Calculated properties

Crystal & System & Method & Remark & Result \\
\hline
inward diffusion of N at the Si-terminated ZrSi2(021) surface & axes c < a < b, the most weakly bound atom of an adsorbed layer of 4.9 N atoms/nm² (3 per cell), with the others left on the surface, from its most stable site up to 2.58 Å deep to that 2.58 to 5.16 Å deep & rev-vdW-DF2 & not checked against measurements; a lower route may have been missed & overall barrier (without zero-point energy) 2.38 eV; zero-point correction to the barrier -0.03 eV; rate prefactor (300 °C) 9.9e+12 s⁻¹ \\
outward diffusion of C at the Si/Ti-terminated C54-TiSi2(131) surface & axes a < b < c, 1.4 C atoms/nm², from its most stable site up to 2.15 Å deep to that on the surface & BEEF-vdW on rescaled rev-vdW-DF2 geometries & not checked against measurements; a host atom moved far off its site; a lower minimum on the inner side makes the barrier from there higher; the highest saddle may be that of a move along the surface; the saddle leads to a state with a displaced host atom & overall barrier (without zero-point energy) 0.31 eV \\
LiF(100) & ligand transfer F* + BCl3 → Cl* + BFCl2, which hands Cl to a top Li atom (originally bonded to 5 F), 1.18 nm² surface cell & RPBE//r²SCAN+rVV10 & r2SCAN+rVV10 missed its lab check on barriers; a lower path may exist; a more strongly bound state lies off this path; the saddle may be that of another motion & overall barrier (largest rise from any state to a later one, desorption included) 0.42 eV \\
HfOF2 in amorphous form & ligand transfer F* + BCl3 → Cl* + BFCl2, which hands Cl to a top Hf atom (originally bonded to 6 F), 1.39 nm² surface cell & RPBE//r²SCAN+rVV10 & r2SCAN+rVV10 missed its lab check on barriers; a lower path may exist; a more strongly bound state lies off this path; one site of one small amorphous model; the barrier may be largely the molecule's release from another site & overall barrier (largest rise from any state to a later one, desorption included) 0.64 eV \\
β-ZrF4(100) with one ZrF4 adunit & ligand transfer F* + BCl3 → Cl* + BFCl2, which hands Cl to the added Zr atom (originally bonded to 6 F), 1.54 nm² surface cell & HSE06-D3(BJ)//r²SCAN+rVV10 & r2SCAN+rVV10 missed its lab check on barriers; a more strongly bound state lies off this path & overall barrier (largest rise from any state to a later one, desorption included) 0.30 eV \\
fluorinated β-Ga2O3(010), θ(F) = 11.6 nm⁻² & ligand transfer F* + SiBr4 → Br* + SiFBr3, which hands Br to a top Ga atom (originally bonded to 3 F and 2 O), 1.37 nm² surface cell & ωB97M-V//r²SCAN+rVV10 & r2SCAN+rVV10 missed its lab check on barriers; a more strongly bound state lies off this path; the saddle covers only part of the step; the surface is metastable, as it has a lower form & overall barrier (largest rise from any state to a later one, desorption included) 0.73 eV \\
hydroxylated HfO2(001) of the monoclinic phase, with 7.6 bridging OH groups per nm² & reaction O-H* + Zr(NMe2)4 → O-Zr(NMe2)3* + HNMe2 (first ligand exchange), 1.06 nm² supercell & RPBE//r²SCAN+rVV10 & r2SCAN+rVV10 missed its lab check on barriers; no saddle was found; the barrier from the intact adsorbed state is unknown & overall barrier (largest rise from any state to a later one, desorption included) 0.52 eV \\
outward hopping of O at the Al termination of NiAl(100) & 1.5 O/nm², most stable site at 2.15–4.3 Å depth → most stable site at depth ≤ 2.15 Å & rev-vdW-DF2 & not checked against measurements & overall barrier (without zero-point energy) 0.10 eV; zero-point correction to the barrier -0.02 eV; rate prefactor (300 °C) 7.9e+12 s⁻¹ \\
inward diffusion of P at the TiN(100) surface & 1.4 P per nm², inward diffusion, most stable site on the surface to most stable site at 2.15–4.3 Å depth & RPBE on rescaled rev-vdW-DF2 geometries & not checked against measurements; the saddle leads to a state with a displaced host atom & overall barrier (without zero-point energy) 8.79 eV \\
fivefold site on the (01-12) surface of GaF3 & ligand transfer F* + SOCl2 → Cl* + SOFCl, which hands Cl to a top Ga atom (originally bonded to 5 F), 2.01 nm² surface cell & r²SCAN+rVV10 & this method missed its lab check on barriers; a more strongly bound state lies off this path; the barrier may be largely the molecule's release from another site; the ligand ends on another atom & overall barrier (largest rise from any state to a later one, desorption included) 1.16 eV \\
outward hopping of N at the Sc termination of ScSi(010) & axes c < a < b, 1.7 N atoms/nm², from its most stable site 2.15 to 4.3 Å deep to that up to 2.15 Å deep & rev-vdW-DF2 & not checked against measurements; run without spin, though it may be magnetic & overall barrier (without zero-point energy) 1.10 eV; zero-point correction to the barrier -0.02 eV; rate prefactor (300 °C) 6e+12 s⁻¹ \\
outward hopping of atomic O at the Pt(111) facet & O coverage 4.2 atoms/nm² (2 per cell), most weakly bound atom moving from its most stable subsurface site (depth ≤ 2.15 Å) to its most stable surface site, the rest staying adsorbed & RPBE on rescaled rev-vdW-DF2 geometries & not checked against measurements & overall barrier (without zero-point energy) 0.09 eV \\
outward diffusion of N at the ferromagnetic Ni(111) surface & 2.1 N atoms/nm², from its most stable site 2.15 to 4.3 Å deep to that up to 2.15 Å deep & r²SCAN+rVV10 on rescaled rev-vdW-DF2 geometries & the same calculation in rev-vdW-DF2 missed its lab check & overall barrier (without zero-point energy) 1.73 eV \\
clean IrO2(110) & etch step *Ir + *OH + HBr(g) → *Ir-Br + H2O(g) (HBr turning OH into H2O; once the site has reacted with 1 HBr), 1.20 nm² surface cell & rev-vdW-DF2//r²SCAN+rVV10 & not checked against measurements; a better way to the gas may need less; no saddle was found & overall barrier (largest rise from any state to a later one, desorption included) 2.22 eV \\
Ge(001)-(2×1) with no spectator adsorbates around the reaction site & reaction B(C2H5)2* → BC2H5* + H* + C2H4(g) (β-hydride elimination; the group's β H atom goes to a surface Ge atom that is three or more bonds from its site) at the two atoms of one dimer (Ge-B(C2H5)2 and Ge-H), 2.56 nm² surface cell & rev-vdW-DF2//r²SCAN+rVV10 & not checked against measurements; a spin crossing wasn't calculated; the saddle covers only part of the step & overall barrier (largest rise from any state to a later one, desorption included) 2.30 eV \\
inward diffusion of F at the Mo(111) surface & 1.9 F atoms/nm², from its most stable site up to 2.15 Å deep to that 2.15 to 4.3 Å deep & rev-vdW-DF2 & not checked against measurements & overall barrier (without zero-point energy) 0.75 eV; zero-point correction to the barrier 0.01 eV; rate prefactor (300 °C) 2.5e+12 s⁻¹ \\
GaN(10-10) surface passivated with one fluorine atom on every top-layer gallium and one hydrogen atom on every top-layer nitrogen & etch step *GaF + *NH + HF(g) + HF(g) → *GaF-F + *NH-H + HF(g) (HF splitting its H-F bond over GaF and NH, with a second HF as the proton's relay), 0.99 nm² surface cell & HSE06-D3(BJ)//r²SCAN+rVV10 & not checked against measurements; a better way to the gas may need less; a higher saddle may lie on the way; a lower path may exist; the saddle covers only a later part of the step & overall barrier (largest rise from any state to a later one, desorption included) 2.63 eV \\
hexagonal La2O3(0001) hydroxylated to 10.0 OH/nm² & reaction O-H* + O-Ta(NMe2)4* → (O)2Ta(NMe2)3* + HNMe2 (later ligand exchange; following O-H* + Ta(NMe2)5 → O-Ta(NMe2)4* + HNMe2; the grafted Ta is bonded to one O of the surface), 1.20 nm² surface cell & rev-vdW-DF2//r²SCAN+rVV10 & r2SCAN+rVV10 missed its lab check on barriers; the path ends above the lowest product, and the step's own rise may be far lower & overall barrier (largest rise from any state to a later one, desorption included) 0.88 eV \\
inward migration of fluorine at the Co/Si-terminated (110) surface of CoSi2 & initial state: most stable subsurface site down to 2.15 Å, final state: most stable site 2.15–4.3 Å deep, moving atom: the most weakly adsorbed of 4 F per cell (4.9 nm⁻²), others remain adsorbed & BEEF-vdW on rescaled rev-vdW-DF2 geometries & not checked against measurements; metastable, as a structure with a displaced host atom lies over 1 eV lower & overall barrier (without zero-point energy) 0.51 eV \\
β-Si3N4(0001) surface with 6.0 NH2/nm² and 6.0 NH/nm² & reaction N-H* + RuCp2 → N-Ru(C5H5)* + CpH (first ligand exchange), 1.50 nm² surface cell & ωB97M-V//r²SCAN+rVV10 & r2SCAN+rVV10 missed its lab check on barriers; the path ends above the lowest product, and the step's own rise may be far lower & overall barrier (largest rise from any state to a later one, desorption included) 3.45 eV \\
fluorinated α-Al2O3 (0001) surface with an F coverage of 15.3 nm⁻² & ligand transfer F* + AlCl(CH3)2 → CH3* + AlFCl(CH3), which hands CH3 to a top Al atom (originally bonded to 3 O and 3 F; already with 1 CH3 in place of as many F), 1.37 nm² surface cell & RPBE//r²SCAN+rVV10 & r2SCAN+rVV10 missed its lab check on barriers; a lower path may exist; a surface atom is also pulled from its site; other bonds change too; the product has a lower form & overall barrier (largest rise from any state to a later one, desorption included) 1.79 eV \\
inward diffusion of O at the Ru(10-11) surface & the most weakly bound atom of an adsorbed layer of 10.6 O atoms/nm² (7 per cell), with the others left on the surface, from its most stable site on the surface to that up to 2.15 Å deep & BEEF-vdW on rescaled rev-vdW-DF2 geometries & not checked against measurements & overall barrier (without zero-point energy) 2.40 eV \\
inward diffusion of F at the Si-terminated tetragonal MoSi2(112) surface & the most weakly bound atom of an adsorbed layer of 9.7 F atoms/nm² (8 per cell), with the others left on the surface, from its most stable site up to 2.15 Å deep to that 2.15 to 4.3 Å deep & BEEF-vdW on rescaled rev-vdW-DF2 geometries & not checked against measurements; a whole plane shifted sideways, so it may depend on the slab's size; a lower route may have been missed & overall barrier (without zero-point energy) 1.28 eV \\
clean monoclinic WO3(001) surface & etch step *OH + *OH → *O + H2O(g) (H2O forming from OH and a neighbouring OH; once the site has reacted with 2 HF), 1.08 nm² surface cell & rev-vdW-DF2//r²SCAN+rVV10 & not checked against measurements; a better way to the gas may need less; the initial surface may have a lower form & overall barrier (largest rise from any state to a later one, desorption included) 2.05 eV \\
zinc-blende ZnS(110) bearing a full H2S layer (one per top Zn) that is one-third dissociated to SH and H & reaction S-H* + Ti(NMe2)4 → S-Ti(NMe2)3* + HNMe2 (first ligand exchange), 1.22 nm² surface cell & rev-vdW-DF2//r²SCAN+rVV10 & r2SCAN+rVV10 missed its lab check on barriers; no saddle was found; the barrier from the intact adsorbed state is unknown; the reference surface relaxed to a lower form & overall barrier (largest rise from any state to a later one, desorption included) 0.70 eV \\
OH-terminated α-cristobalite SiO2(101), 4.9 single SiOH/nm² & reaction O-Sb(NMe2)2* + H2O → O-Sb(NMe2)(OH)* + HNMe2 (co-reactant's ligand exchange; following O-H* + Sb(NMe2)3 → O-Sb(NMe2)2* + HNMe2; the grafted Sb is bonded to one O of the surface), 1.63 nm² surface cell & rev-vdW-DF2//r²SCAN+rVV10 & r2SCAN+rVV10 missed its lab check on barriers; a higher saddle may lie on the way; other bonds change too; the saddle covers only a later part of the step & overall barrier (largest rise from any state to a later one, desorption included) 0.42 eV \\
hydroxylated anatase TiO2(001) surface with a terminal OH density of 4.7 nm⁻² & reaction O-H* + Ti(OiPr)4 → O-Ti(OiPr)3* + iPrOH (first ligand exchange), 1.28 nm² surface cell & r²SCAN+rVV10 & this method missed its lab check on barriers; a barrierless path may exist; a lower path may exist; the path ends above the lowest product, and the step's own rise may be far lower & overall barrier (largest rise from any state to a later one, desorption included) 1.03 eV \\
outward hopping of atomic F at the Rh(110) facet & 1.6 F/nm², subsurface (≤ 2.15 Å deep) → surface, most stable site of each & r²SCAN+rVV10 on rescaled rev-vdW-DF2 geometries & not checked against measurements; a host atom moved far off its site; the saddle leads to a state with a displaced host atom & overall barrier (without zero-point energy) 0.46 eV \\
clean GaAs(110) surface & etch step *Ga + *AsH2 + HCl(g) → *Ga-Cl + AsH3(g) (HCl turning AsH2 into AsH3; once the site has reacted with 2 HCl), 1.35 nm² surface cell & RPBE//r²SCAN+rVV10 & not checked against measurements; a better way to the gas may need less; a lower path may exist & overall barrier (largest rise from any state to a later one, desorption included) 0.70 eV \\
hydroxylated bixbyite In2O3(111), with 3.4 bridging OH per nm² & reaction O-InMe2* + O → O-InOMe* + Me (ligand's substitution by a radical; following O-H* + InMe3 → O-InMe2* + CH4; the grafted In is bonded to one O and one OH of the surface), 1.78 nm² cell & ωB97M-V//r²SCAN+rVV10 & not checked against measurements; no saddle was found & overall barrier (largest rise from any state to a later one, desorption included) 0.29 eV \\
clean GaP(110) surface & etch step *PH2 + *PH → *P + PH3(g) (PH3 forming from PH2 and a neighbouring PH; once the site has reacted with 3 HBr), 1.25 nm² surface cell & RPBE//r²SCAN+rVV10 & not checked against measurements; a better way to the gas may need less; the initial surface may have a lower form & overall barrier (largest rise from any state to a later one, desorption included) 1.83 eV \\
O out-diffusion at the stepped Ir(211) surface & O coverage 15.1 atoms/nm² (11 per cell), most weakly bound atom moving from its most stable subsurface site (depth ≤ 2.15 Å) to its most stable surface site, the rest staying adsorbed & RPBE on rescaled rev-vdW-DF2 geometries & not checked against measurements & overall barrier (without zero-point energy) 2.40 eV \\